Computed values

bare TiN(100), reaction Mo(CO)6 → Mo(CO)5* + CO* at a full inhibitor layer of aniline (bound by aniline → C6H6N* + ½ H2; 4.5 per nm²), 1.78 nm² cell, gas at 10 Pa by transition-state theory on r2SCAN+rVV10 (remark: not checked against measurements; from a constrained structure, not a true saddle; the final products' energy is unknown; the inhibitors move aside, over an unknown barrier; with estimated vibrations) → log10 of the site-normalized net reaction rate in s⁻¹ at 150 °C, with competing channels neglected -46.9, log10 of the site-normalized net reaction rate in s⁻¹ at 250 °C, with competing channels neglected -38.3, log10 of the site-normalized net reaction rate in s⁻¹ at 350 °C, with competing channels neglected -32.5
clean Cu(111), bis(ethylcyclopentadienyl)ruthenium adsorbed on a full inhibitor layer of 1,2-ethanedithiol (bound by ethanedithiol → C2H5S2* + ½ H2; 6.1 per nm²), less one molecule per cell,, surface cell area 1.48 nm², p = 10 Pa by transition-state theory on rev-vdW-DF2//r2SCAN+rVV10 (remark: not checked against measurements; the reference layer relaxed to a lower form; with estimated vibrations) → log10 θ_mol,eq (fractional, non-reactive) at 250 °C -8.0